Simulation summary

At the r²SCAN+rVV10 level, orthorhombic Ba₇AsS₅ in Cmcm, orthorhombic shows a mean Bader charge (Ba) of 1.35 e, a mean Bader charge (As) of -1.92 e and a mean Bader charge (S) of -1.48 e. According to r²SCAN+rVV10, monoclinic La₅Sb₂ in C2/c, monoclinic has a mean Bader basin volume (La) of 32.3 Å³ and a mean Bader basin volume (Sb) of 39.9 Å³. According to r²SCAN, Hf2ZrRu3 in P-3m1 has a shear modulus of 102 GPa, a Young's modulus of 263 GPa, a Poisson ratio of 0.29, a density of 12.2 g/cm³, a hydrostatic bulk modulus of 204 GPa and a universal anisotropy index of 0.39. According to r²SCAN+rVV10, monoclinic Cs₃PCl₆ in P2₁/c, monoclinic has an energy above hull of 88 meV/atom, a cohesive energy of 3.05 eV/atom and a density of 3.13 g/cm³. According to r²SCAN+rVV10 shifted to the HSE06 gap, monoclinic C₈H₁₀Ag₂N₆O₄S in C2/c, monoclinic has a refractive index at 589 nm (at 48° from a) of 1.78, a refractive index at 589 nm (along b) of 1.85 and a refractive index at 589 nm (at 30° from c) of 1.99. According to r²SCAN, monoclinic Cs₃U₂O₆(PO₄) in C2/c, monoclinic has a volume of 19.8 Å³/atom. At the r²SCAN level, orthorhombic RbCuScS₃ in Cmcm, orthorhombic shows a plasma frequency of 1.79 eV, a rms Fermi velocity of 2.41 ×10⁵ m/s, a resistivity times mean free path of 39.7 ×10⁻¹⁶ Ω m², a lowest plasma frequency of 0.13 eV, a highest plasma frequency of 2.46 eV and a resistivity times mean free path along best axis of 19.5 ×10⁻¹⁶ Ω m². At the r²SCAN level, orthorhombic SrY₂AgAu₂In₃ in Amm2, orthorhombic shows a states at Fermi level with spin-orbit coupling of 0.41 per eV per atom.